We ran r2SCAN on RuRhPtAl3 (#38) ((001) in-plane biaxial strain of -3%) and found that its density of states within about 0.2 eV of the Fermi level is 0.192 states/eV per atom, its energy relative to the unstrained cell is 32.78 meV/atom and its mean in-plane stress, positive in tension is -13.76 GPa.
We ran PBEsol on La4Al2O (#139) (cell parameters taken from La4Ga2O) and found that its density of states within about 0.2 eV of the Fermi level is 0.948 states/eV per atom.
We ran r2SCAN on LaCo2B2 (#139) ((001) in-plane biaxial strain of -3%) and found that its density of states within about 0.2 eV of the Fermi level is 0.453 states/eV per atom, its Drude plasma energy (mean over directions) is 3.950 eV, its Drude plasma energy (in the basal plane) is 3.784 eV, its Drude plasma energy (along c) is 4.263 eV, its resistivity times mean free path, ρλ (mean over directions) is 13.40 10⁻¹⁶ Ω m² and its resistivity times mean free path, ρλ (in the basal plane) is 14.16 10⁻¹⁶ Ω m².
When CoNi2Cu (#123) is calculated with WC, the density of states within about 0.2 eV of the Fermi level is 0.791 states/eV per atom, the mean Fermi velocity is 3.548 10⁵ m/s, the spin polarisation near the Fermi level is -59.27 % and the largest spin moment on one atom is 1.711 μB.
When Sc4RuCo (#97) is calculated with HSE06, the density of states within about 0.2 eV of the Fermi level is 0.659 states/eV per atom.
We ran HISS on MgIrZn (I4mm) and found that its density of states within about 0.2 eV of the Fermi level is 0.197 states/eV per atom and its mean Fermi velocity is 9.656 10⁵ m/s.
When Ir3Si (I4/mcm) is calculated with r2SCAN, the density of states within about 0.2 eV of the Fermi level is 0.514 states/eV per atom.
When Ti2WAl (#123) is calculated with MS2, the density of states within about 0.2 eV of the Fermi level is 0.584 states/eV per atom and the mean Fermi velocity is 4.035 10⁵ m/s.
We ran SOGGA11 on Ga2AsSb (R-3m) (on the lattice of Al2AsSb) and found that its density of states within about 0.2 eV of the Fermi level is 0.438 states/eV per atom and its mean Fermi velocity is 9.649 10⁵ m/s.
When LuAsTe (P4/nmm) is calculated with PBEsol, the density of states within about 0.2 eV of the Fermi level is 0.354 states/eV per atom, the shear modulus (Hill average) is 41.30 GPa, the Young's modulus (Hill average) is 104.9 GPa, the elastic constant C11 is 133.8 GPa, the elastic constant C12 is 66.66 GPa and the elastic constant C13 is 43.60 GPa.
When AgAl4 (#166) (uniaxial strain ε = +1% along [11-20]) is calculated with r2SCAN (remark: doubtful), the density of states within about 0.2 eV of the Fermi level is 0.292 states/eV per atom.
When LaAg2GeSi (I4mm) is calculated with r2SCAN, the density of states within about 0.2 eV of the Fermi level is 0.245 states/eV per atom.
When Sc2C (#164) ((0001) in-plane biaxial strain of +1%) is calculated with PBEsol, the density of states within about 0.2 eV of the Fermi level is 0.951 states/eV per atom, the mean Fermi velocity is 2.086 10⁵ m/s, the energy relative to the unstrained cell is 2.717 meV/atom and the mean in-plane stress, positive in tension is 2.373 GPa.
We ran r2SCAN+rVV10 on Ba2CoAuN (#123) (at p = 1.5 GPa) and found that its density of states within about 0.2 eV of the Fermi level is 0.426 states/eV per atom.
We ran SOGGA on Nb2WCN2 (#38) (shear strain of +4.5% between the [010] and [001] directions) and found that its density of states within about 0.2 eV of the Fermi level is 0.172 states/eV per atom, its energy relative to the unstrained cell is 13.51 meV/atom and its shear stress is 9.338 GPa.
We ran HSEsol on Hf2Zr2C (P-3m1) and found that its density of states within about 0.2 eV of the Fermi level is 0.450 states/eV per atom.